Simulation summary

We ran r2SCAN on B2 Ru5 Ta1 Ti2 (P4/mbm) (remark: metallic, and in good metals electrons carry most of the heat) and found that its bulk over shear modulus is 1.92, its longitudinal sound speed is 6.71 km/s, its transverse sound speed is 3.72 km/s, its mean sound speed is 4.15 km/s, its Debye temperature is 525 K and its minimum lattice thermal conductivity is 1.4 W/(m K).

When MgHfPt2Sb2 (I-42d) is calculated with r2SCAN, the bulk over shear modulus is 2.17, the longitudinal sound speed is 4.27 km/s, the transverse sound speed is 2.28 km/s, the mean sound speed is 2.55 km/s, the Debye temperature is 274 K and the minimum lattice thermal conductivity is 0.64 W/(m K).

When Mg5Ag2Ga (Pbam) is calculated with r2SCAN (remark: metallic, and in good metals electrons carry most of the heat), the bulk over shear modulus is 2.32, the longitudinal sound speed is 4.45 km/s, the transverse sound speed is 2.33 km/s, the mean sound speed is 2.60 km/s, the Debye temperature is 290 K and the minimum lattice thermal conductivity is 0.71 W/(m K).

We ran r2SCAN on Nb2 Ni1 Rh3 (Cmmm) (remark: metallic, and in good metals electrons carry most of the heat) and found that its bulk over shear modulus is 2.79, its longitudinal sound speed is 5.86 km/s, its transverse sound speed is 2.88 km/s, its mean sound speed is 3.24 km/s, its Debye temperature is 396 K and its minimum lattice thermal conductivity is 1.1 W/(m K).

We ran r²SCAN+rVV10 on As2 P1 Sb1 Y4 (P2/m) (remark: metallic, and in good metals electrons carry most of the heat) and found that its bulk over shear modulus is 1.48, its longitudinal sound speed is 5.30 km/s, its transverse sound speed is 3.16 km/s, its mean sound speed is 3.50 km/s, its Debye temperature is 355 K and its minimum lattice thermal conductivity is 0.75 W/(m K).

We ran r2SCAN on ZrAgAuZn (F-43m) (remark: metallic, and in good metals electrons carry most of the heat) and found that its bulk over shear modulus is 4.39, its longitudinal sound speed is 3.96 km/s, its transverse sound speed is 1.66 km/s, its mean sound speed is 1.87 km/s, its Debye temperature is 215 K and its minimum lattice thermal conductivity is 0.60 W/(m K).

When C$_8$H$_{12}$N$_2$O$_4$S$_2$Zn (P2$_1$) is calculated with r²SCAN+rVV10, the bulk over shear modulus is 2.16, the longitudinal sound speed is 3.98 km/s, the transverse sound speed is 2.13 km/s, the mean sound speed is 2.38 km/s, the Debye temperature is 335 K and the minimum lattice thermal conductivity is 1.0 W/(m K).

When Ba3OTe2 (Pnma) is calculated with r²SCAN+rVV10, the bulk over shear modulus is 1.77, the longitudinal sound speed is 3.28 km/s, the transverse sound speed is 1.86 km/s, the mean sound speed is 2.07 km/s, the Debye temperature is 186 K and the minimum lattice thermal conductivity is 0.35 W/(m K).

We ran r²SCAN+rVV10 on Ca1 Mg1 P1 Sb1 Sr1 (Cmc2$_1$) and found that its bulk over shear modulus is 1.57, its longitudinal sound speed is 4.78 km/s, its transverse sound speed is 2.81 km/s, its mean sound speed is 3.11 km/s, its Debye temperature is 304 K and its minimum lattice thermal conductivity is 0.62 W/(m K).

When BaLaS2 (R-3m) is calculated with r²SCAN+rVV10 (remark: metallic, and in good metals electrons carry most of the heat), the bulk over shear modulus is 1.81, the longitudinal sound speed is 4.76 km/s, the transverse sound speed is 2.68 km/s, the mean sound speed is 2.98 km/s, the Debye temperature is 291 K and the minimum lattice thermal conductivity is 0.61 W/(m K).

We ran r2SCAN on PdPt2F9 (C2) and found that its bulk over shear modulus is 2.14, its longitudinal sound speed is 2.43 km/s, its transverse sound speed is 1.30 km/s, its mean sound speed is 1.46 km/s, its Debye temperature is 181 K and its minimum lattice thermal conductivity is 0.49 W/(m K).

When Mo5 Ta4 V1 (P4/mmm) is calculated with r2SCAN (remark: metallic, and in good metals electrons carry most of the heat), the bulk over shear modulus is 3.34, the longitudinal sound speed is 5.10 km/s, the transverse sound speed is 2.36 km/s, the mean sound speed is 2.66 km/s, the Debye temperature is 313 K and the minimum lattice thermal conductivity is 0.85 W/(m K).